First-principles data

rhombohedral BiMgO3 in #146, 300 K by DFT (r2SCAN) => cubic anharmonicity of the forces at classical thermal amplitudes as a percentage of the harmonic term 16, 100 × τ_4ph⁻¹/τ_total⁻¹ for heat-carrying modes 6, percentage of κ_lat carried by phonon coherences 12